Compound & Space group & Functional & Remark & ΔE$_f$ [eV per atom] & expt. \\
\hline
yttrium orthoferrite & Pm-3m & DFT-PBEsol & - & -2.32 & - \\
FeCo$_3$PtNi$_3$ & P-4m2 & DFT-PBEsol & - & -0.04 & - \\
CdHgSSe & Pmm2 & LAK & - & -0.47 & - \\
Rh$_3$Cu$_3$Al$_2$ & R-3m & revPBE & doubtful: it includes the strain energy of another functional's geometry & -0.28 & - \\
EuBiO$_2$Cl & Cmcm & PBE+U & - & -2.41 & - \\
Y$_2$GeSiO$_7$ & Pm & DFT-PBE & - & -2.92 & - \\
LaScAl2O6 & R32 & DFT-PBE & - & -3.15 & - \\
SnSi4C5 & Imm2 & PET-MAD-S 1.6 (machine-learned potential) & - & -0.06 & - \\
Zr$_2$CB & P4/mmm & MACE-MPA-0 (machine-learned potential) & - & -0.61 & - \\
GeGa2Se2Te2 & I-4m2 & DFT-PBE & - & -0.16 & - \\
BaCa2Bi2 & P-3m1 & DFT-PBE & - & -0.93 & - \\
Ge$_2$Y$_2$Te$_5$ & P-3m1 & PET-OMat-S (machine-learned potential) & doubtful: it includes the strain energy of another functional's geometry & -0.76 & - \\
divanadium nitride & I4$_1$/amd & DFT-PBEsol & - & -1.03 & V2N (P-31m): formation enthalpy = -264.5 kJ/mol (298 K) \\
CdSi$_4$ & Fmmm & DFT-PBE & doubtful: it includes the strain energy of another functional's geometry & 0.36 & - \\
CoMgCr4O8 & F-43m & DFT-r2SCAN & not the ground state & -2.38 & - \\
Cu$_3$Se$_2$ & P-42$_1$m & LAK & doubtful: it includes the strain energy of another functional's geometry & -0.21 & formation enthalpy = -96.8 kJ/mol (298.15 K, mean of direct synthesis calorimetry and electrochemical cell results) \\